At the PBE level, Mg$_5$Se$_2$Te$_3$ in No. 12 (remark: doubtful) shows a hole mass (harmonic mean over directions) of 0.323 m_e.

At the WC level, Ga4AlAs5 in I-4 (-2.4% biaxial strain in the (001) plane) shows a hole mass (harmonic mean over directions) of 0.102 m_e.

At the PBEsol level, CuAu-ordered AsGa$_2$P in No. 115 (ε$_{biax}$ = -4.5% in the (001) plane, all other strains zero) shows a hole mass (harmonic mean over directions) of 0.178 m_e, an energy relative to the unstrained cell of 54.21 meV/atom and a mean in-plane stress, positive in tension of -9.798 GPa.

According to r2SCAN, Cs$_2$Te$_3$ in No. 36 has a hole mass (harmonic mean over directions) of 1.279 m_e.

At the PBEsol level, 1:2 ordered perovskite Ba$_3$MgNb$_2$O$_9$ (P = 7.5 GPa) (remark: doubtful) shows a hole mass (harmonic mean over directions) of 1.188 m_e.

At the PBEsol level, Cl$_3$Cu$_4$I in No. 215 ((111) plane strained biaxially by -3%) shows a hole mass (harmonic mean over directions) of 0.834 m_e, an energy relative to the unstrained cell of 8.156 meV/atom and a mean in-plane stress, positive in tension of -1.354 GPa.

According to PBE, CsLi3O2 in P-3m1 (remark: doubtful) has a hole mass (harmonic mean over directions) of 4.930 m_e.

According to AM05, Ge$_2$N$_4$Si in No. 6 (applied [001]–[010] shear of +3.6%) (remark: doubtful) has a hole mass (harmonic mean over directions) of 5.958 m_e.